{"formula": "N₂ on Si-terminated RhSi(011) (MnP prototype, axes b < a < c)", "xc": "rev-vdW-DF2", "intra-adsorbate N–N bond length [Å]": 1.10}
{"formula": "N₂ on Si-terminated tetragonal MoSi₂(112) with 9.7 preadsorbed N atoms per nm²", "case": "1.24 nm² surface supercell", "xc": "rev-vdW-DF2", "remark": "the surface itself rearranges; the layer has a lower arrangement that the search missed; may include a further rebuilding of the surface", "intra-adsorbate N–N bond length [Å]": 1.10}